Computed values

body-centered cubic Pb / r2SCAN meta-GGA (remark: doubtful) / energy relative to the fcc structure 48.22 meV/atom